Calculations on the reaction Co* + WCl6(g) → [1 W in Co's place, with 4 Cl adsorbed]* + CoCl2(g) at a top Co atom (originally bonded to 5 O) on clean CoO(100) surface (1.42 nm² slab cell) with r²SCAN+rVV10 (remark: not checked against measurements) yield a conversion-step reaction energy (negative = exothermic) of -3.63 eV.
With rev-vdW-DF2, we obtain for an ordered monolayer of the carboxylic acid C11H5F17O2 (R-COOH → RCOO* + ½ H2, R = 1H,1H,2H,2H-perfluorodecyl) on adsorbate-free Ir(111) surface (molecules packed at 2.62 per nm², 1 to a cell) (remark: not checked against measurements; a thicker slab probably binds a little more strongly) a reaction energy per molecule relative to the uncoated surface and gas-phase molecules (negative = favorable) of -1.38 eV and a reaction energy per unit area relative to the uncoated surface and gas-phase molecules (negative = favorable) of -3.6 eV/nm².
Calculations on an O atom (bonded to 3 Ga; 2.75 Å from the defect) at an O vacancy (charge +2; the missing O was bonded to 2 Ga and 1 Zn; nearest metals Ga at 2.3 Å, Ga at 2.5 Å, Ga at 2.6 Å, Zn at 3.1 Å and Ga at 3.4 Å) in gallium zinc oxide (amorphous, 2 Ga per 1 Zn) with r2SCAN (remark: such values missed their lab check; a learned potential made the glass) yield a C_Q(¹⁷O) of 5.86 MHz and an electric-field-gradient (EFG) asymmetry η of 0.33.
Calculations on a single interstitial Ir atom in a-GeS₂ (charge +1, Fermi level at the gap centre, ⟨lowest-energy site⟩ averaged over the simulation cells) with HSE06 on r²SCAN geometries (remark: not checked against measurements; a learned potential made the glass; the guest binds to a flaw of the glass in some cells; the glass settled further in some cells) yield a formation energy with μ_Ir set to the energy of an isolated Ir atom of -6.22 eV.